We ran rev-vdW-DF2 on trigonal SnLi2STe2 (space group P3m1, #156) and found that its ΔH_f is -0.6 eV per atom.
We ran PBEsol on WGe2 (space group P6222) and found that its cell volume per atom is 15 Å3/atom.
When orthorhombic Co6Ga2TiSc3 (space group Immm, #71) is calculated with PBEsol, the bulk modulus K is 163 GPa.
When orthorhombic Pd2V (space group Immm, #71) (-2.4% uniaxial strain along [001]) is calculated with mBEEF, the DOS within ~0.2 eV of E_F is 0.798 states/eV per atom, the average Fermi velocity is 4.188 10⁵ m/s, the strain energy is 4.753 meV/atom and the uniaxial stress (tension positive) is -3.918 GPa.